First-principles data

HISS gives Ge2LaPt(001) surface (Cmcm) (6.6 Å thick film) a N(E) within ~0.2 eV of EF of 0.560 states/eV per atom. mBEEF predicts that SrAgCu (P-6m2) has a N(E) within ~0.2 eV of EF of 0.358 states/eV per atom and an average Fermi velocity of 7.776 10⁵ m/s. vdW-DF-C09 gives IrLa3Mg3Pd2(10-10) surface (P-62m) (6.5 Å thick film) a N(E) within ~0.2 eV of EF of 0.732 states/eV per atom. optB88-vdW predicts that Al3In2RhY3(10-10) surface (P-62m) (18.5 Å thick film) (remark: doubtful) has a N(E) within ~0.2 eV of EF of 0.646 states/eV per atom. GGA-PBEsol predicts that the (100) surface of LaCoAl (Pbcm) (11.1 Å film) has a N(E) within ~0.2 eV of EF of 0.809 states/eV per atom. BLYP predicts that Nb2Ru (P-3m1) has a N(E) within ~0.2 eV of EF of 0.539 states/eV per atom. GGA-PBEsol predicts that Ag2IrY3(10-10) surface (P-3m1) (8.6 Å thick film) has a N(E) within ~0.2 eV of EF of 0.712 states/eV per atom. r²SCAN gives Co2S2Sc7(010) surface (Imm2) (6.8 Å thick film) a N(E) within ~0.2 eV of EF of 1.145 states/eV per atom.